r2SCAN gives trigonal Pt<sub>4</sub>Au<sub>7</sub>Cd (No. 156) a formation energy of -0.1 eV per atom.

r2SCAN gives cubic Sc<sub>6</sub>InGa (No. 225) a formation energy of -0.3 eV per atom.

r2SCAN predicts that orthorhombic Er<sub>3</sub>Ru<sub>2</sub>GaGe<sub>2</sub> (No. 63) has a formation energy of -0.8 eV per atom.

HSEsol predicts that Cs4Cu2Mg2Ga2Se5S3 (C2) has a formation energy of -1.1 eV per atom.

r²SCAN+rVV10 gives monoclinic KBa<sub>7</sub>Bi<sub>2</sub>SbTe<sub>3</sub> (No. 11) a formation energy of -1.5 eV per atom.

r2SCAN gives Li2HfO3 (Cmmm) a formation energy of -3.0 eV per atom. Experimentally, Li2HfO3 (monoclinic, C2/c) has a formation enthalpy of -1774 kJ/mol (298 K).

r2SCAN predicts that tetragonal LaFe<sub>9</sub>Si<sub>4</sub> (No. 140) has a formation energy of -0.3 eV per atom.

r2SCAN predicts that PrNi2As2 (P4/nmm) has a formation energy of -0.9 eV per atom.

r2SCAN gives tetragonal PrOsSi (No. 129) a formation energy of -0.7 eV per atom.

r²SCANh predicts that triclinic Li<sub>12</sub>AuZr<sub>4</sub>Nb<sub>3</sub>Te<sub>8</sub>O<sub>48</sub> (No. 1) has a formation energy of -2.0 eV per atom.

r2SCAN predicts that AgBiS2 (Pnma) has a formation energy of -0.3 eV per atom. Experiment gives AgBiS2 (phase not stated) a formation enthalpy of -118.6 kJ/mol (298 K, EMF).

r2SCAN gives orthorhombic Ti<sub>2</sub>TaSiB<sub>2</sub> (No. 63) a formation energy of -0.8 eV per atom.

r2SCAN gives monoclinic BaSrOI<sub>2</sub> (No. 12) a formation energy of -2.4 eV per atom.

r2SCAN predicts that Ni9Cu3Zn4N4 (Pm-3m) has a formation energy of -0.1 eV per atom.

PBE0 gives LuAlO3 (Pnma) a formation energy of -3.5 eV per atom.

r2SCAN predicts that Zn5I2O12 (R-3) has a formation energy of -1.0 eV per atom.

r2SCAN predicts that tetragonal Sr<sub>4</sub>PdO<sub>5</sub> (No. 87) has a formation energy of -2.4 eV per atom.

r2SCAN predicts that monoclinic MoO<sub>3</sub> (No. 15) has a formation energy of -2.0 eV per atom. As measured, MoO3 (orthorhombic, Pnma) has a formation enthalpy of -745 kJ/mol (298 K).

HSEsol predicts that Al3 S1 Se1 Te1 (P-1, triclinic) has a formation energy of -0.7 eV per atom.

r2SCAN gives trigonal Hf<sub>21</sub>C<sub>15</sub>Bi<sub>12</sub>O (No. 157) (ISPIN = 1) a formation energy of -0.9 eV per atom.

r2SCAN gives In2SnS4 (Pnma) a formation energy of -0.7 eV per atom.

r²SCAN+rVV10 gives monoclinic Cs<sub>3</sub>AlP<sub>2</sub> (No. 12) a formation energy of -0.6 eV per atom.

r2SCAN gives monoclinic CoGeTe (No. 7) a formation energy of 0.0 eV per atom.

r²SCAN+rVV10 gives C12F10 (Fdd2) a formation energy of -0.8 eV per atom.

r2SCAN gives tetragonal MgFe<sub>17</sub>Hg<sub>4</sub>Zn<sub>4</sub> (No. 83) a formation energy of 0.1 eV per atom.

r2SCAN gives tetragonal CaIn<sub>2</sub>O<sub>4</sub> (No. 91) a formation energy of -2.2 eV per atom.

vdW-DF-cx gives Hf2Bi2N (R-3m) a formation energy of -0.8 eV per atom.

r2SCAN gives triclinic Ti<sub>8</sub>GeSi<sub>7</sub> (No. 2) a formation energy of -0.8 eV per atom.

r2SCAN predicts that cubic Ca<sub>3</sub>CdS<sub>4</sub> (No. 221) has a formation energy of -2.0 eV per atom.

r²SCAN+rVV10 gives tetragonal CaMgSnS<sub>4</sub> (No. 91) a formation energy of -1.4 eV per atom.

r2SCAN gives tetragonal Hf<sub>2</sub>Os<sub>4</sub>SnSi (No. 123) a formation energy of -0.4 eV per atom.

r²SCAN+rVV10 predicts that monoclinic Na<sub>6</sub>Ca(SO<sub>4</sub>)<sub>4</sub> (No. 14) has a formation energy of -2.1 eV per atom.